DFT results

- VFeMo6B8 in Cm: DFT (PBEsol) formation energy per atom -0.54 eV atom⁻¹
- Au2Ag3 in I4/mmm: HSE06 hybrid DFT density of states within about 0.4 eV of the Fermi energy 0.214 states/eV per atom